Relaxed structures from a DFT study of these cases:
- bis(ethylcyclopentadienyl)ruthenium adsorbed on a full inhibitor layer of octylphosphonic acid (bound by OctPO3H2 → PC8H18O3* + ½ H2; 5.7 per nm²) on bare Ru(0001)
- the reaction [C8H18O3P]H* + Ru(EtCp)2 → [C8H18O3P]Ru(EtCp)* + EtCpH (Ru(EtCp)2 = bis(ethylcyclopentadienyl)ruthenium) at a full inhibitor layer of octylphosphonic acid (bound by OctPO3H2 → PC8H18O3* + ½ H2; 5.7 per nm²) on bare Ru(0001)
- the reaction Ru(EtCp)2 → C14H17Ru* + H* (by C-H scission; Ru(EtCp)2 = bis(ethylcyclopentadienyl)ruthenium) at a full inhibitor layer of octylphosphonic acid (bound by OctPO3H2 → PC8H18O3* + ½ H2; 5.7 per nm²) on bare Ru(0001)
- bis(ethylcyclopentadienyl)ruthenium adsorbed on a full inhibitor layer of octylphosphonic acid (bound by OctPO3H2 → PC8H18O3* + ½ H2; 5.7 per nm²), less one molecule per cell, on bare Ru(0001)
- the reaction Ru(EtCp)2 → C14H17Ru* + H* (by C-H scission; Ru(EtCp)2 = bis(ethylcyclopentadienyl)ruthenium) at a full inhibitor layer of octylphosphonic acid (bound by OctPO3H2 → PC8H18O3* + ½ H2; 5.7 per nm²), less one molecule per cell, on bare Ru(0001)
- the reaction [C8H18O3P]H* + Ru(EtCp)2 → [C8H18O3P]Ru(EtCp)* + EtCpH (Ru(EtCp)2 = bis(ethylcyclopentadienyl)ruthenium) at a full inhibitor layer of octylphosphonic acid (bound by OctPO3H2 → PC8H18O3* + ½ H2; 5.7 per nm²), less one molecule per cell, on bare Ru(0001)

They can include metastable forms and reference structures, such as a clean host or a free molecule. Learned potentials proposed many of the starting structures, and made any amorphous part.

A slab (C71H152O24P8Ru101), relaxed in r2SCAN+rVV10 with the first 50 atoms held:
356
Lattice="13.485 0 0 -6.7425 11.6784 0 0 0 37.5" pbc="T T F"
Ru 0 1.557 6
Ru 2.697 1.557 6
Ru 5.394 1.557 6
Ru 8.091 1.557 6
Ru 10.788 1.557 6
Ru -1.349 3.893 6
Ru 1.348 3.893 6
Ru 4.045 3.893 6
Ru 6.742 3.893 6
Ru 9.439 3.893 6
Ru -2.697 6.229 6
Ru 0 6.229 6
Ru 2.697 6.229 6
Ru 5.394 6.229 6
Ru 8.091 6.229 6
Ru -4.046 8.564 6
Ru -1.349 8.564 6
Ru 1.348 8.564 6
Ru 4.045 8.564 6
Ru 6.742 8.564 6
Ru -5.394 10.9 6
Ru -2.697 10.9 6
Ru 0 10.9 6
Ru 2.697 10.9 6
Ru 5.394 10.9 6
Ru 1.348 0.779 8.126
Ru 4.045 0.779 8.126
Ru 6.742 0.779 8.126
Ru 9.439 0.779 8.126
Ru 12.136 0.779 8.126
Ru 0 3.114 8.126
Ru 2.697 3.114 8.126
Ru 5.394 3.114 8.126
Ru 8.091 3.114 8.126
Ru 10.788 3.114 8.126
Ru -1.349 5.45 8.126
Ru 1.348 5.45 8.126
Ru 4.045 5.45 8.126
Ru 6.742 5.45 8.126
Ru 9.439 5.45 8.126
Ru -2.697 7.786 8.126
Ru 0 7.786 8.126
Ru 2.697 7.786 8.126
Ru 5.394 7.786 8.126
Ru 8.091 7.786 8.126
Ru -4.046 10.121 8.126
Ru -1.349 10.121 8.126
Ru 1.348 10.121 8.126
Ru 4.045 10.121 8.126
Ru 6.742 10.121 8.126
Ru 2.698 1.555 10.244
Ru -1.354 3.895 10.246
Ru 1.354 3.897 10.241
Ru -2.696 6.235 10.247
Ru -4.046 8.559 10.249
Ru -1.353 8.566 10.242
Ru 6.739 8.56 10.247
Ru -0.003 1.549 10.257
Ru 5.392 1.565 10.269
Ru 8.101 1.554 10.258
Ru 10.785 1.555 10.265
Ru 4.055 3.899 10.26
Ru 6.741 3.892 10.268
Ru 9.436 3.897 10.257
Ru -0.001 6.233 10.253
Ru 2.699 6.227 10.269
Ru 5.395 6.236 10.264
Ru 8.092 6.234 10.261
Ru 1.348 8.564 10.253
Ru 4.051 8.559 10.263
Ru -5.399 10.89 10.26
Ru -2.698 10.902 10.263
Ru -0.001 10.893 10.253
Ru 2.702 10.901 10.263
Ru 5.399 10.892 10.27
Ru 1.36 0.77 12.274
Ru 4.041 0.789 12.297
Ru 6.75 0.778 12.277
Ru 9.446 0.775 12.317
Ru 12.137 0.775 12.3
Ru 0.011 3.126 12.269
Ru 2.695 3.112 12.264
Ru 5.392 3.127 12.324
Ru 8.101 3.1 12.291
Ru 10.807 3.138 12.288
Ru 1.319 5.446 12.277
Ru -1.357 5.47 12.261
Ru 4.051 5.481 12.315
Ru 6.747 5.488 12.319
Ru 9.448 5.486 12.3
Ru -2.713 7.778 12.269
Ru -0.024 7.791 12.295
Ru 2.709 7.775 12.307
Ru 5.42 7.779 12.282
Ru 8.091 7.784 12.276
Ru -4.036 10.091 12.303
Ru -1.358 10.106 12.295
Ru 1.35 10.107 12.279
Ru 4.069 10.098 12.31
Ru 6.741 10.083 12.327
O 2.701 3.145 14.322
O 1.401 10.087 14.349
O 1.396 0.708 14.388
O 4.109 0.764 14.422
O 12.129 0.878 14.411
O 8.15 3.108 14.401
O 11.032 3.239 14.386
O 1.078 5.442 14.36
O 9.378 5.441 14.401
O -0.019 7.758 14.414
O -1.339 10.209 14.389
O 9.449 0.641 14.474
O 6.638 0.734 14.507
O 0.01 3.011 14.54
O 3.937 5.417 14.499
O 6.806 10.14 14.468
O 5.242 3.328 14.606
O 6.889 5.242 14.62
O 3.903 10.102 14.625
H 6.651 1.693 14.721
H 0.805 2.44 14.678
H 6.165 4.508 14.679
O -4.176 10.194 14.681
H 3.147 6.64 14.77
O 2.51 7.456 14.806
H 3.754 9.148 14.777
H -4.3 9.233 14.782
P 12.089 2.301 14.914
P 3.846 3.931 14.932
P 8.303 4.525 14.934
P -1.477 11.611 14.912
P 1.02 6.826 14.975
P 2.515 10.91 14.951
P -5.563 11.016 14.978
H 5.939 8.044 15.331
H 8.04 7.102 15.616
H 5.685 6.719 16.428
C 6.131 7.71 16.357
C 7.64 7.532 16.537
H 8.13 8.504 16.64
C 11.919 2.24 16.694
H 2.38 3.889 16.74
C 3.475 3.876 16.703
C 8.553 4.37 16.704
H -0.365 6.253 16.733
C 0.69 6.55 16.723
C 2.236 10.749 16.721
C -1.453 11.574 16.713
H 5.599 2.029 16.76
H 10.869 1.958 16.794
H 9.27 3.542 16.759
H 1.147 10.712 16.797
C -5.703 11.189 16.762
H 1.148 1.669 16.944
H 9.926 6.021 16.901
H 5.359 9.661 16.851
H 1.26 5.661 17.01
H 2.579 9.739 16.967
H -0.94 10.659 17.024
H 6.713 11.087 16.966
H -2.492 11.475 17.037
H 7.026 1.095 17.091
H 12.491 1.385 17.062
H 3.772 2.891 17.076
H -1.785 4.351 17.123
H 3.744 5.96 17.146
H 7.624 4.006 17.152
H -5.232 10.321 17.228
H 2.648 0.864 17.287
C 5.951 1.14 17.295
C 5.44 8.679 17.333
C 1.567 0.779 17.423
H 0.454 8.589 17.396
H 9.217 1.072 17.491
H 5.145 4.983 17.491
C 9.087 5.59 17.459
H 4.4 8.351 17.482
C -1.296 3.472 17.554
H -0.221 3.689 17.578
C 4.051 4.992 17.557
H 10.622 0.038 17.723
C 9.53 0.052 17.741
C 8.035 6.655 17.745
C 0.929 7.663 17.733
H 2.005 7.864 17.804
H 7.139 6.145 18.122
H 9.491 5.235 18.415
H 8.38 7.281 18.571
H 7.142 9.168 18.571
H 6.204 3.439 18.685
C 6.106 8.853 18.694
C 5.743 1.355 18.786
C 1.211 0.75 18.906
H 7.598 2.409 18.917
H 10.573 3.089 18.911
H 0.12 0.703 19.006
H 4.679 1.513 18.998
C -1.82 3.195 18.963
C 3.643 4.923 19.025
H 2.549 4.913 19.108
H -0.701 7.214 19.059
C 0.396 7.258 19.102
H 5.322 10.828 19.076
C 2.295 11.346 19.132
C 6.557 2.557 19.234
H 6.172 7.902 19.221
H 1.201 11.418 19.157
H 6.035 0.46 19.348
H 12.035 2.211 19.277
H 1.347 2.863 19.285
H 0.724 6.233 19.317
H 2.519 10.286 19.285
H -5.17 11.488 19.344
H 3.831 7.029 19.39
H 3.986 3.976 19.461
H 2.822 1.985 19.611
H 5.303 6.122 19.603
C 5.401 9.861 19.579
C 1.731 1.927 19.71
H -1.853 5.19 19.812
C 4.226 6.092 19.801
H 4.384 9.538 19.817
C -1.468 4.193 20.058
H -0.378 4.293 20.128
H 0.506 9.181 20.09
H 10.717 0.507 20.187
H -2.362 9.706 20.207
C 9.628 0.459 20.292
H 9.274 1.497 20.269
C 0.826 8.145 20.262
H 1.923 8.17 20.311
H 6.967 4.97 20.429
H 5.944 10.008 20.517
H -3.235 11.21 20.452
H 8.392 3.972 20.586
C 6.55 2.881 20.715
O -5.005 8.747 20.725
C 7.382 4.123 20.99
C -2.787 10.36 20.977
H 5.522 3.041 21.065
C 1.374 1.843 21.187
H 0.281 1.824 21.298
H 6.945 2.031 21.287
C 4.024 6.078 21.309
C -2.022 3.732 21.403
H 10.367 3.707 21.352
H -0.775 11 21.383
H 1.728 0.888 21.593
H 11.765 2.691 21.57
H 1.557 3.943 21.641
H 2.953 6.069 21.554
H 5.725 7.369 21.576
C 0.268 7.648 21.589
H -0.825 7.75 21.584
H 4.192 8.197 21.64
H 2.871 10.453 21.617
C 2.548 11.502 21.634
H 4.437 5.149 21.725
H 0.466 6.571 21.674
P -4.124 9.397 21.714
H 3.037 3.035 21.848
H 1.458 11.473 21.76
C -1.698 10.825 21.949
H 4.589 1.251 22.041
C 1.951 2.985 22.009
C 4.701 7.279 21.961
H 7.869 6.599 22.101
H 9.316 5.593 22.288
H -3.638 7.43 22.387
C 7.477 4.499 22.457
H -1.903 5.603 22.49
C -1.595 4.556 22.61
O -3.314 8.314 22.604
H -1.471 10.014 22.648
C 4.718 0.411 22.733
H 11.016 0.542 22.691
H -0.5 4.58 22.667
C 8.297 5.761 22.66
H 0.71 9.433 22.719
O -4.833 10.317 22.75
C 9.926 0.513 22.832
C 0.831 8.348 22.818
H 9.601 1.562 22.877
H 6.469 4.651 22.858
H 1.913 8.173 22.876
H 7.911 3.666 23.024
H 6.775 0.791 23.236
H 3.763 0.292 23.259
C 1.681 2.866 23.503
C 4.75 7.247 23.481
C 5.807 0.724 23.748
H 0.6 2.789 23.674
H 8.363 6.046 23.711
H 6.542 8.451 23.703
H 5.053 9.385 23.714
H 5.239 6.322 23.807
H 2.111 1.925 23.874
H 5.573 2.855 23.88
C -2.153 3.997 23.913
H 10.236 3.98 23.859
H 3.732 7.21 23.889
H 11.639 2.949 24.007
H 1.801 4.984 23.957
H -0.918 8.038 24.017
C 5.503 8.445 24.047
H 3.329 4.126 24.126
C 0.164 7.877 24.103
H 3.11 10.435 24.066
H 0.294 6.793 24.196
C 2.868 11.5 24.153
C 2.25 4.041 24.286
H 1.789 11.545 24.335
H -0.846 11.55 24.437
C 5.595 1.996 24.558
Ru -4.867 10.615 24.689
H 4.608 1.973 25.037
H 7.639 2.365 25.114
C -1.712 4.773 25.146
H -2.02 5.821 25.083
H -3.955 7.382 25.109
H 5.506 8.446 25.14
H 11.437 0.353 25.193
H -0.623 4.759 25.246
C 10.354 0.423 25.337
H 0.532 9.646 25.305
H 2.077 3.943 25.36
H 5.422 4.737 25.358
H 7.176 4.905 25.411
C 0.697 8.565 25.351
H 10.107 1.481 25.462
H 1.774 8.408 25.458
H -2.374 9.582 25.51
C 6.681 2.177 25.616
H 7.855 7.428 25.643
C 8.878 7.676 25.936
C -3.316 9.947 25.9
C 6.293 4.669 26.012
H -2.136 4.352 26.06
C -4.494 9.149 26.126
H 3.786 0.47 26.163
H 6.807 1.228 26.152
C -3.625 11.305 26.249
H 0.214 8.19 26.257
H 3.364 11.589 26.27
C 6.414 3.283 26.632
C -5.514 10.037 26.625
C -4.978 11.352 26.707
H 6.191 5.442 26.776
H 6.954 9.753 26.854
H 1.228 0.562 27.003
H 9.156 5.828 27.041
H 5.496 3.05 27.183
C 9.257 6.903 27.202
H 7.221 3.285 27.372
H -3.194 7.107 27.488
H 8.614 7.184 28.038
